Computed values

## W8Al3C [P422]
HSE06 results
lowest optical phonon at the zone centre (negative if imaginary): 80.84 cm⁻¹